1. luzonite Ga$_{0.75}$Al$_{0.25}$As, hydrogen in an interstitial position (H$_{i}$), atomically ordered alloy: hybrid DFT (HSE06) distance from the H atom to its nearest neighbour, As (charge +1) 1.52 Å, distance from the H atom to its nearest neighbour, Al (charge -1) 1.72 Å
2. RuSi (Pm$\bar{3}$m), manganese in an interstitial position (Mn$_{i}$): DFT (r2SCAN) (remark: not checked against measurements; it pushes an atom of Si off its site) solution energy (against bulk Mn) 6.36 eV